Compound, Space group, System, Theory, Result
zinc-blende GaP, F-43m, interstitial Co, DD-RSH-CAM, "shortest Co–P bond length, q = +2 2.39 Å; shortest Co–Ga bond length, q = +1 2.49 Å"
cubic InP, "F-43m, cubic", Coᵢ center, r2SCAN+rVV10, "shortest Co–P bond length, q = +2 2.43 Å; shortest Co–P bond length, q = +1 2.30 Å"